* BN (boron nitride), 2D sheet: r²SCAN electron affinity 0.8 eV
* SiGe [R3m], -0.5% biaxial strain in the (0001) plane: GGA-PBE calculated Eg (direct) 0.498 eV
* monoclinic Si (silicon) [C2/m], +1.6% biaxial strain in the (001) plane: modified Tersoff (force field) E_strain 5.483 meV per atom, mean biaxial stress (tension positive) 2.612 GPa
* tetragonal CoCuMo2 [P4/mmm], on the lattice of CoCuAl2: GGA-PBEsol near-Fermi-level density of states (DOS, window half-width ≈ 0.2 eV) 1.383 states/eV per atom, Fermi velocity averaged over the Fermi surface 2.655 10⁵ m/s, spin polarization near the Fermi level -16.97 %, c-axis Drude plasma frequency 4.817 eV, directionally averaged resistivity–mean free path product 5.457 10⁻¹⁶ Ω m², ab-plane ρ × λ 4.614 10⁻¹⁶ Ω m²
* monoclinic Cu2InAlO4 [C2/m]: LDA electron effective mass 0.53 m0
* TiZrO4 [I41/a]: PW91 formation energy from the elements -3.4 eV atom⁻¹; vs measured: TiZrO4 (Pbcn): formation enthalpy -2024.1 kJ/mol (298 K)
* trigonal Cd2HgS2Se [P3m1], +1.6% biaxial strain in the (0001) plane: GGA-PBE a-axis lattice constant 4.345 angstrom, lattice parameter c 20.65 angstrom, mass per unit volume 5.591 g/cm^3, mean distance to the closest neighbouring atom 2.619 angstrom, shortest Cd–X distance (X in the first shell) 2.584 angstrom, longest Cd–neighbour distance in the first coordination sphere 2.698 angstrom
* rhombohedral PbMgSeTe [R3m]: PW91 directional harmonic mean hole mass ⟨1/mh*⟩⁻¹ 0.274 m0
* hexagonal HfTaN2 [P-6m2], at 8 GPa: LDA near-Fermi-level density of states (DOS, window half-width ≈ 0.2 eV) 0.303 states/eV per atom, Fermi velocity averaged over the Fermi surface 5.168 10⁵ m/s
* monoclinic Y3In3AlGaN8 [Cm]: LDA a-axis lattice constant 21.06 angstrom, unit-cell edge length b 3.256 angstrom, lattice parameter c 5.652 angstrom, mass per unit volume 7.058 g/cm^3, mean distance to the closest neighbouring atom 2.225 angstrom, interaxial angle β in the conventional cell 95.33 degrees
* rhombohedral InCrO3 [R3c], +2% biaxial strain in the (10-10) plane: r2SCAN+rVV10 calculated band gap 1.8 eV
* Mg4P2Se [P4/mmm]: GGA-PBEsol near-Fermi-level density of states (DOS, window half-width ≈ 0.2 eV) 0.433 states/eV per atom